PET-MAD gives SnPtSb(100) surface [No. 198] an energy of the H2O dissociation transition state, optimised and evaluated with a machine-learned interatomic potential of 0.36 eV, a non-dissociative H2O adsorption energy for structures optimised and evaluated with a machine-learning interatomic potential of -0.47 eV and a machine-learned force field (MLFF) energy of side-by-side H2O dissociation products at MLFF-optimized geometries of -0.20 eV.